First-principles data

Cu6GaPb (Pmm2) by r²SCAN+D3(BJ) => density of states within about 0.2 eV of the Fermi energy 0.281 states/eV per atom
intermetallic MnFe2 (No. 12) by MACE-MPA-0 (machine-learned potential) (remark: doubtful) => volume 10.8 Å³ per atom
berndtite (SnS2) (No. 164) by DFT-HSE06 => theoretical minimum vertical band gap 2.628 eV [measured: smallest direct gap 2.88 eV (CdI2 type (C6), direct transition, optical absorption)]
In4PAsSb2 (Cm) by MACE-MPA-0 (machine-learned potential) (remark: without LO-TO splitting) => ω_max(Γ) 284 cm⁻¹